Computed values

compound & symmetry & system & functional & remark & result \\
\hline
Al2AsSb & P3m1 & -1% biaxial strain in the (0001) plane & r2SCAN & - & volume 25.7 A^3/atom \\
MgInAlTe$_{4}$ (magnesium indium aluminum telluride) & #82 & - & PET-MAD-S 1.6 (machine-learned potential) & - & C$_{44}$ 22.94 GPa; Poisson's ratio from the Hill-averaged bulk and shear moduli 0.262; polycrystalline longitudinal elastic wave velocity v$_{l}$ 3.131 km s⁻¹; transverse elastic wave velocity in the polycrystal 1.779 km s⁻¹; elastic-constant Debye temperature T$_{D}$ 180.6 K \\
NaTlFe$_{2}$S$_{4}$ (sodium thallium iron sulfide) & #5 & - & r2SCAN & doubtful: it relaxed to a cell whose proportions differ from the given one's by over 8%; without LO-TO splitting & maximum zone-center phonon frequency (no LO-TO splitting) 384 cm^-1 \\
HfZrN2 & P63/mmc & - & r2SCAN & - & E$_{form}$ -1.97 eV atom⁻¹ \\
Rb$_{2}$Mg$_{2}$AsSb & #99 & - & PBEsol & - & incompressibility 24 GPa \\
Ir-Pd-Cu-Ga compound IrPdCuGa & #216 & - & LDA & - & volume 13.0 A^3/atom \\
KIn2TaSe4 & I-42m & - & r2SCAN & - & E$_{form}$ -0.83 eV atom⁻¹ \\
Ca2Os2Ge2C & C2/m & - & PBEsol & - & volume 17.8 A^3/atom \\